DFT results

Compound; Symmetry; Method; Lowest optical phonon at the zone centre (negative if imaginary) [cm⁻¹]
CoCuK2H6; P-3m1; DFT-HSE06; 52.56
NbZr2Ge2; P4/mbm; SevenNet-l3i5 (machine-learned potential); 88.33